Computed values

1. MoO₂Cl₂ + CH₃ → MoO₂Cl + CH₃Cl (abstraction, gas phase): r²SCAN-D4//ωB97X-D3(BJ) (remark: the same calculation in ωB97M-V missed its lab check on activation energies; the saddle lies below the separated products) enthalpy of the doublet transition state relative to the separated reactants at 298 K 43.5 kJ mol⁻¹
2. gas-phase reaction AlH2Br → AlH + HBr: r²SCAN+rVV10//PBE0-D3(BJ) (remark: the same calculation in ωB97M-V missed its lab check on main-group barriers; the saddle lies below the separated products) ΔH‡ at 298 K for one step 263.5 kJ mol⁻¹
3. the gas-phase reaction WCl4 + H2 → WHCl3 + HCl: PBE0-D3(BJ) (remark: not checked against measurements; oxidative addition wasn't searched) enthalpy of activation at 298 K (one step, relative to separated reactants) 106.8 kJ mol⁻¹, entropy of activation at 298 K and 1 bar (elementary step, from separated reactants) -101 J/(mol K)
4. gas-phase reaction InCl2(NHEt) → InHCl2 + HN=CHMe: r²SCAN-D4//PBE0-D3(BJ) (remark: not checked against measurements) enthalpy of activation, ΔH‡, at T = 298 K for one step 132.1 kJ mol⁻¹
5. gas-phase formation of InH(CH₃)₂ and Si(CH₃)₄ from In(CH₃)₃ and SiH(CH₃)₃ via ligand exchange: PW6B95-D3(BJ)//ωB97X-D3(BJ) (remark: not checked against measurements) enthalpy of activation at 298 K (singlet pathway, from separated reactants) 125.9 kJ mol⁻¹
6. gas-phase reaction Sn(tBu)(NMe2)3 + H2O → Sn(NMe2)3(OH) + isobutane: ωB97M(2)//PBE0-D3(BJ) (remark: not checked against measurements; the barrier from the reactants' complex may be much higher) enthalpy of activation at 298 K (one step, relative to separated reactants) 154.5 kJ mol⁻¹
7. the gas-phase reaction BiMe3 + HF → BiMe2F + CH4: CCSD(T)//PBE0-D3(BJ) (remark: not checked against measurements; the barrier from the reactants' complex may be much higher) enthalpy of activation at 298 K (one step, relative to separated reactants) 112.2 kJ mol⁻¹
8. gas-phase reaction SiI3N(C(CH3)(NCH(CH3)2))(CH(CH3)2) → CH3CH(CH3)NC(CH3)NC(CH3)CH3 + SiHI3: r²SCAN+rVV10//PBE0-D3(BJ) (remark: the same calculation in ωB97M-V missed its lab check on main-group barriers) ΔH‡ at 298 K for one step 182.1 kJ mol⁻¹
9. gas-phase reaction Si(CH3)3(OCH3) + cyclo[NHSiH2NHSiH2] → Si(CH3)3(cyclo[NSiH2NHSiH2]) + CH3OH, second reactant: a molecular model of a silazane ring of two Si; surface modeled: silicon nitride: r²SCAN-D4//ωB97X-D3(BJ) (remark: not checked against measurements; a structure keeps a stray imaginary mode) enthalpy of activation at 298 K (singlet pathway, from separated reactants) 138.2 kJ mol⁻¹
10. gas-phase reaction GeH3Me → GeH2 + CH4: r²SCAN-D4//PBE0-D3(BJ) (remark: the same calculation in ωB97M-V missed its lab check) enthalpy of activation, ΔH‡, at T = 298 K for one step 233.9 kJ mol⁻¹
11. gas-phase reaction HfCp(NMe2)3 → HfCpH(NMe2)2 + MeN=CH2: ωB97M-V//PBE0-D3(BJ) (remark: not checked against measurements) enthalpy of activation, ΔH‡, at T = 298 K for one step 184.9 kJ mol⁻¹, one-step Gibbs energy of the transition state relative to the reactants at 298 K and 1 bar 192 kJ mol⁻¹, one-step Gibbs energy of the transition state relative to the reactants at 500 K and 1 bar 195 kJ mol⁻¹, one-step Gibbs energy of the transition state relative to the reactants at 700 K and 1 bar 198 kJ mol⁻¹
12. gas-phase reaction SiCl3(NMe2) → SiHCl3 + MeN=CH2: r²SCAN-D4//PBE0-D3(BJ) (remark: not checked against measurements) enthalpy of activation, ΔH‡, at T = 298 K for one step 300.8 kJ mol⁻¹
13. gas-phase abstraction reaction of H atoms with VCl₄ to give VCl₃ and HCl: CCSD(T)//ωB97X-D3(BJ) (remark: the same calculation in ωB97M-V missed its lab check on activation energies; its basis overbinds saddles with such heavy atoms, so the barrier is probably too low) Δ‡H at 298 K (triplet PES, referenced to separated reactants) 13.2 kJ mol⁻¹
14. gas-phase reaction SiMe3Cl + H2O → SiMe3(OH) + HCl: PBE0-D3(BJ) (remark: not checked against measurements; the barrier from the reactants' complex may be much higher) enthalpy of activation at 298 K (one step, relative to separated reactants) 100.5 kJ mol⁻¹, entropy of activation at 298 K and 1 bar (elementary step, from separated reactants) -146 J/(mol K)
15. gas-phase reaction La(iBu)3 → LaH(iBu)2 + Me2C=CH2: r²SCAN-D4//PBE0-D3(BJ) (remark: not checked against measurements; the saddle lies below the separated products) enthalpy of activation, ΔH‡, at T = 298 K for one step 67.2 kJ mol⁻¹
16. gas-phase reaction NiCp2 + H2 → NiCpH + CpH: PBE0-D3(BJ) (remark: not checked against measurements; the saddle lies below the separated products; oxidative addition wasn't searched) enthalpy of activation at 298 K (one step, relative to separated reactants) 143.0 kJ mol⁻¹, entropy of activation at 298 K and 1 bar (elementary step, from separated reactants) -91 J/(mol K)
17. gas-phase reaction GeEt4 + HF → GeEt3F + C2H6: CCSD(T)//PBE0-D3(BJ) (remark: not checked against measurements; the barrier from the reactants' complex may be much higher) enthalpy of activation at 298 K (one step, relative to separated reactants) 157.6 kJ mol⁻¹
18. gas-phase oxidative addition Ir(hfac)(CO)2 + H2 → IrH2(hfac)(CO)2, hfac: hexafluoroacetylacetonate: PBE0-D3(BJ)//ωB97X-D3(BJ) (remark: the same calculation in ωB97M-V missed its lab check on activation energies) enthalpy of activation at 298 K (singlet pathway, from separated reactants) 85.9 kJ mol⁻¹
19. the gas-phase oxidative addition MoCl4 + CH3OH → MoH(CH3O)Cl4: ωB97M-V//ωB97X-D3(BJ) (remark: this method missed its lab check on activation energies) enthalpy of activation at 298 K (singlet pathway, from separated reactants) 212.5 kJ mol⁻¹
20. the gas-phase reaction InCl2(OtBu) → InCl2(OH) + Me2C=CH2: CCSD(T)//PBE0-D3(BJ) (remark: not checked against measurements) enthalpy of activation, ΔH‡, at T = 298 K for one step 236.7 kJ mol⁻¹
21. gas-phase abstraction reaction of H atoms with SiH₃N(CH₃)₂ to give SiH₂N(CH₃)₂ and H₂: PBE0-D3(BJ)//ωB97X-D3(BJ) (remark: the same calculation in ωB97M-V missed its lab check on activation energies) enthalpy of the doublet transition state relative to the separated reactants at 298 K -4.7 kJ mol⁻¹
22. gas-phase reaction La(NMe2)3 + NH3 → La(NH2)(NMe2)2 + HNMe2: ωB97M(2)//PBE0-D3(BJ) (remark: not checked against measurements; the saddle lies below the separated products; the reactants first form a complex; the barrier from the reactants' complex may be much higher) enthalpy of activation at 298 K (one step, relative to separated reactants) -35.1 kJ mol⁻¹
23. the gas-phase reaction GaH2(NMe2) → GaH + HNMe2: r²SCAN-D4//PBE0-D3(BJ) (remark: not checked against measurements) enthalpy of activation, ΔH‡, at T = 298 K for one step 228.2 kJ mol⁻¹
24. Zn(C₂H₅)₂ + CH₃ → Zn(CH₃CH)(C₂H₅) + CH₄ (abstraction, gas phase): PW6B95-D3(BJ)//ωB97X-D3(BJ) (remark: the same calculation in ωB97M-V missed its lab check on activation energies) enthalpy of the doublet transition state relative to the separated reactants at 298 K 31.3 kJ mol⁻¹